Calculated properties

With GW (G₀W₀@r²SCAN), we obtain for Cu2SiSe3 (space group Cc) a computed least direct gap of 1.36 eV, a computed band gap with spin-orbit coupling of 1.34 eV and a computed least direct gap with spin-orbit coupling of 1.34 eV.

Calculations on orthorhombic Ba2Cu2O5 (space group #33) with DFT-r2SCAN yield a rms displacement at 298 K (O, a) of 0.110 Å, a rms displacement at 298 K (O, b) of 0.129 Å and a rms displacement at 298 K (O, c) of 0.094 Å.

Calculations on recoil-free γ-ray resonance absorption by iridium-193 in hexagonal Cu2In3IrMg3 (space group #189) with DFT-r2SCAN yield a quadrupole splitting (Ir) of 0.05 mm/s.

Calculations on recoil-free γ-ray resonance absorption by iridium-193 in monoclinic In3Ir2La3 (space group #12) with DFT-r2SCAN yield a quadrupole splitting (Ir) of 7.69 mm/s, a field gradient Vzz (Ir) of 48.7 ×10²¹ V/m² and a field gradient's asymmetry (Ir) of 0.38.

With DFT-r2SCAN, we obtain for tetragonal Mo5Pt4 (space group #139) a field gradient Vzz (Pt) of 1.87 ×10²¹ V/m² and a field gradient's asymmetry (Pt) of 0.27.

Calculations on tetragonal Ir2LaTiZr (space group #119) with DFT-r2SCAN yield a field gradient Vzz (Ir) of -22.4 ×10²¹ V/m², a field gradient's asymmetry (Ir) of 0.24, a quadrupole coupling size (Ir) of 442 MHz and a highest NQR line (Ir) of 223 MHz.

With r²SCAN with spin–orbit coupling, we obtain for CrSiS3 (space group R-3) an orbital moments (spins along c, Cr) of -0.016 μB and an orbital moments (spins along a, Cr) of -0.015 μB.

With DFT-r2SCAN, we obtain for tetragonal CCoLa2Pt (space group #123) a field gradient Vzz (Pt) of 2.36 ×10²¹ V/m² and a field gradient's asymmetry (Pt) of 0.31.